First-principles data

4H-silicon carbide, starting from P63mc structure 2 by PBE => ΔE relative to R3m -0.06 meV per atom